{"compound": "AlBBaO4", "space_group": "Cm, no. 8", "method": "r2SCAN shifted to the HSE06 gap", "refractive index at 589 nm at 7° to the c axis": 1.67, "refractive index nb at 589 nm": 1.69, "refractive index (589 nm, nearly ⊥ bc plane)": 1.69}